Calculated properties

| compound | symmetry | case | functional | average DOS within approximately ±0.4 eV of the Fermi level [states/eV per atom] |
|---|---|---|---|---|
| vanadium gold copper carbide V4AuCuC2 | P-6m2 | neutral v_V center (site 2 of 2), 32-atom cell | vdW-DF3-opt1 | 0.755 |